Computed values

Task: estimate the r2SCAN, contact part result for FePtTe3 [#7] (element: Fe).
Answer: Fermi contact field at the iron nucleus 10.1 T

Q: What does r2SCAN, contact part give for FePtIrTe5 [#156] (element: Fe)?
A: The Fermi contact field at the iron nucleus is 7.1 T.

Q: What does r2SCAN, contact part give for LuFeAl2 [#63] (element: Fe)?
A: The Fermi contact field at the iron nucleus is 5.3 T.